Computed values

Compound  Symmetry  System  Method  Result
boron carbide  No. 8  Fe interstitial defect  the study of a defect (r²SCAN, against HSE06's band edges)  defect formation energy for a midgap Fermi level, minimized over the allowed atomic chemical potentials 4.26 eV; midgap interstitial formation energy E_form relative to the elemental phase 3.89 eV
ordered Cd₀.₅Zn₀.₅SiP₂  No. 82  Ga substitutional on Si  the study of a defect (r²SCAN, against HSE06's band edges)  defect formation energy for a midgap Fermi level, minimized over the allowed atomic chemical potentials 0.37 eV
LiSrN  P42/mmc  O on N's site  the study of a defect (r²SCAN, against HSE06's band edges)  defect formation energy for a midgap Fermi level, minimized over the allowed atomic chemical potentials -0.08 eV
ZnIn₂SnO₆  No. 146  Cu substitutional on In  the study of a defect (r²SCAN, against HSE06's band edges)  defect formation energy for a midgap Fermi level, minimized over the allowed atomic chemical potentials 1.18 eV
rhombohedral BiAlO3  R3c  interstitial Bi  the study of a defect (r²SCAN, against HSE06's band edges)  defect formation energy for a midgap Fermi level, minimized over the allowed atomic chemical potentials 7.31 eV; midgap interstitial formation energy E_form relative to the elemental phase 7.31 eV
AgHg₂AlS₄  No. 121  Al vacancy  the study of a defect (r²SCAN, against HSE06's band edges)  defect formation energy for a midgap Fermi level, minimized over the allowed atomic chemical potentials 1.72 eV
Hg₂CdTe₃  No. 9  Br interstitial defect  the study of a defect (r²SCAN+rVV10, against HSE06's band edges)  defect formation energy for a midgap Fermi level, minimized over the allowed atomic chemical potentials 1.44 eV; midgap interstitial formation energy E_form relative to the elemental phase 0.36 eV
In₄GeS₄  No. 205  Bi substitutional on S  the study of a defect (r²SCAN, against HSE06's band edges, with one trapped carrier's self-interaction removed)  defect formation energy for a midgap Fermi level, minimized over the allowed atomic chemical potentials 1.01 eV
ordered Mg₀.₅Cd₀.₅SnAs₂  No. 82  Cu substitutional on Cd  the study of a defect (r²SCAN+rVV10, against HSE06's band edges)  defect formation energy for a midgap Fermi level, minimized over the allowed atomic chemical potentials 0.57 eV; mid-gap defect formation energy minimised over sites and allowed chemical potentials 0.57 eV
Cu₂HgSnSe₃S  No. 8  Mg interstitial defect  the study of a defect (r²SCAN, against HSE06's band edges)  defect formation energy for a midgap Fermi level, minimized over the allowed atomic chemical potentials 1.52 eV; midgap interstitial formation energy E_form relative to the elemental phase -1.13 eV
inverse spinel zinc orthostannate  No. 74  N interstitial defect  the study of a defect (r²SCAN, against HSE06's band edges)  defect formation energy for a midgap Fermi level, minimized over the allowed atomic chemical potentials 4.97 eV; midgap interstitial formation energy E_form relative to the elemental phase 3.94 eV
platinum disulfide  No. 164  Al interstitial defect  the study of a defect (r²SCAN+rVV10, against HSE06's band edges)  defect formation energy for a midgap Fermi level, minimized over the allowed atomic chemical potentials 3.69 eV; midgap interstitial formation energy E_form relative to the elemental phase 0.99 eV
bismuth oxysulfide  No. 58  Ag interstitial defect  the study of a defect (r²SCAN, against HSE06's band edges)  defect formation energy for a midgap Fermi level, minimized over the allowed atomic chemical potentials 0.99 eV; midgap interstitial formation energy E_form relative to the elemental phase 0.99 eV
orthorhombic tin tungstate  -  Fe interstitial defect  the study of a defect (r²SCAN, against HSE06's band edges)  defect formation energy for a midgap Fermi level, minimized over the allowed atomic chemical potentials 0.52 eV; midgap interstitial formation energy E_form relative to the elemental phase 0.40 eV
Al2Ge2O7  C2/c  interstitial N  the study of a defect (r²SCAN, against HSE06's band edges)  defect formation energy for a midgap Fermi level, minimized over the allowed atomic chemical potentials 4.96 eV; midgap interstitial formation energy E_form relative to the elemental phase 3.93 eV
α-silicon nitride  -  Al substitutional on Si  the study of a defect (r²SCAN, against HSE06's band edges, with one trapped carrier's self-interaction removed)  defect formation energy for a midgap Fermi level, minimized over the allowed atomic chemical potentials 0.02 eV
weberite-type La₃TaO₇  No. 63  Mn substitutional on Ta  the study of a defect (r²SCAN, against HSE06's band edges)  defect formation energy for a midgap Fermi level, minimized over the allowed atomic chemical potentials -0.34 eV
cubic Sc2O3  Ia-3  interstitial H  the study of a defect (r²SCAN, against HSE06's band edges)  defect formation energy for a midgap Fermi level, minimized over the allowed atomic chemical potentials 1.00 eV
ordered Mg₀.₅Zn₀.₅SiAs₂  No. 82  Ru substitutional on Si  the study of a defect (r²SCAN, against HSE06's band edges)  defect formation energy for a midgap Fermi level, minimized over the allowed atomic chemical potentials 2.29 eV; mid-gap defect formation energy minimised over sites and allowed chemical potentials 2.29 eV
ordered CuAlSe₁.₅S₀.₅  No. 5  Ag substitutional on Al  the study of a defect (r²SCAN, against HSE06's band edges)  defect formation energy for a midgap Fermi level, minimized over the allowed atomic chemical potentials 0.56 eV
Ba3SiO  Pnma  Na on Ba's site  the study of a defect (r²SCAN+rVV10, against HSE06's band edges)  defect formation energy for a midgap Fermi level, minimized over the allowed atomic chemical potentials 0.69 eV; mid-gap defect formation energy minimised over sites and allowed chemical potentials 0.69 eV
TlI-type tin monosulfide  -  Cl interstitial defect  the study of a defect (r²SCAN+rVV10, against HSE06's band edges)  defect formation energy for a midgap Fermi level, minimized over the allowed atomic chemical potentials 1.95 eV; midgap interstitial formation energy E_form relative to the elemental phase 0.32 eV
ordered GeTe₀.₂₅Se₀.₇₅  No. 31  Sn substitutional on Te  the study of a defect (r²SCAN+rVV10, against HSE06's band edges)  defect formation energy for a midgap Fermi level, minimized over the allowed atomic chemical potentials 1.47 eV; mid-gap defect formation energy minimised over sites and allowed chemical potentials 1.47 eV
In₂SnTe  No. 122  vanadium substitutional on In  the study of a defect (r²SCAN+rVV10, against HSE06's band edges)  defect formation energy for a midgap Fermi level, minimized over the allowed atomic chemical potentials 1.62 eV